According to r2SCAN with HSE06 band edges, manganese on the zinc site (Mn_Zn) in Ca2ZnN2 (No. 139) (at the chemical potential limit most favorable to the defect) (remark: further charges may be stable) has an E_f(q = +1, EF = E_VBM) of 0.50 eV and an E_f(q = 0, EF = E_VBM) of 0.93 eV.
According to r2SCAN with HSE06 band edges, a native silicon interstitial (Si_i) in 9R-barium metasilicate (at the chemical potential limit most favorable to the defect) (remark: further charges may be stable) has an E_f(q = +3, EF = E_VBM) of -4.01 eV, an E_f(q = +2, EF = E_VBM) of -2.47 eV and an E_f(q = +1, EF = E_VBM) of 1.55 eV.
At the r2SCAN with HSE06 band edges level, Cl on O's site in CaSnO3 (Pnma) (site 4c at 0.46 0.25 0.6, in the growth that favours it most) (remark: further charges may be stable) shows an E_f(q = +1, EF = E_VBM) of -0.73 eV.
At the r2SCAN with HSE06 band edges level, Nb on Zr's site in Zr3O3N2 (Cmcm) (site 8f at 0 0.14 0.56, in the growth that favours it most) (remark: further charges may be stable) shows an E_f(q = +1, EF = E_VBM) of -1.70 eV, an E_f(q = 0, EF = E_VBM) of 1.66 eV, an E_f(q = -1, EF = E_VBM) of 5.23 eV, an E_f(q = -2, EF = E_VBM) of 9.24 eV and an E_f(q = -3, EF = E_VBM) of 13.23 eV.
According to r2SCAN+rVV10 with HSE06 band edges, manganese on the magnesium site (Mn_Mg) in SrMg2As2 (No. 164) (at the chemical potential limit most favorable to the defect) (remark: further charges may be stable) has an E_f(q = +2, EF = E_VBM) of 0.74 eV, an E_f(q = +1, EF = E_VBM) of 0.27 eV and an E_f(q = 0, EF = E_VBM) of 0.19 eV.
At the r2SCAN+rVV10 with HSE06 band edges level, a native rhodium interstitial (Rh_i) in RhSF (No. 156) (at the chemical potential limit most favorable to the defect) shows an E_f(q = +2, EF = E_VBM) of 0.08 eV.
According to r2SCAN+rVV10 with HSE06 band edges, gadolinium on the indium site (Gd_In) in InAsS3 (No. 36) (at the chemical potential limit most favorable to the defect) has an E_f(q = 0, EF = E_VBM) of 0.74 eV, an E_f(q = -1, EF = E_VBM) of 2.51 eV and an E_f(q = -2, EF = E_VBM) of 3.57 eV.
At the r2SCAN with HSE06 band edges level, manganese on the germanium site (Mn_Ge) in rutile germanium dioxide (No. 136) (at the chemical potential limit most favorable to the defect) shows an E_f(q = +1, EF = E_VBM) of 1.02 eV and an E_f(q = 0, EF = E_VBM) of 0.07 eV.
According to r2SCAN with HSE06 band edges, germanium on the boron site (Ge_B) in CaB4O7 (calcium tetraborate) (No. 31) (4b site (0.12, 0.67, 0.49), under growth conditions most favorable to the defect) has an E_f(q = +1, EF = E_VBM) of -1.32 eV.
At the r2SCAN with HSE06 band edges level, a nickel-on-calcium antisite defect (Ni_Ca) in Ca4NiO6 (No. 167) (6a position, fractional coordinates 0, 0, 0.25, equilibrated with the crystal's decomposition phases) (remark: further charges may be stable) shows an E_f(q = +2, EF = E_VBM) of -2.06 eV, an E_f(q = +1, EF = E_VBM) of -1.18 eV and an E_f(q = 0, EF = E_VBM) of 0.20 eV.
According to r2SCAN with HSE06 band edges, aluminum on the titanium site (Al_Ti) in Ag2TiF6 (silver hexafluorotitanate) (No. 136) (at the chemical potential limit most favorable to the defect) (remark: further charges may be stable) has an E_f(q = 0, EF = E_VBM) of 0.21 eV and an E_f(q = -1, EF = E_VBM) of 1.95 eV.
According to r2SCAN with HSE06 band edges, holmium on the magnesium site (Ho_Mg) in Mg2SiO4 (magnesium orthosilicate) (No. 36) (4a site at x = 0, y = 0.11, z = 0, growth conditions giving the lowest defect formation energy) has an E_f(q = +1, EF = E_VBM) of -3.31 eV, an E_f(q = 0, EF = E_VBM) of 2.69 eV and an E_f(q = -1, EF = E_VBM) of 8.35 eV.